First-principles data

baddeleyite-type HfO2, Co_{i}, charge 0, spin 1/2, about C1 symmetry, nucleus: Hf with 7 O at 2.04 to 2.25 Å, 4.88 Å from the atom with the most spin by HSE06 hybrid DFT (remark: hardly checked against measurements for such a metal; the orbital term is left out, and may be large; the isotropic part lacks core polarization) => ¹⁷⁷Hf isotropic hyperfine parameter a_iso -16.3 MHz, ¹⁷⁷Hf anisotropic hyperfine parameter b (A∥ = a + 2b) -0.55 MHz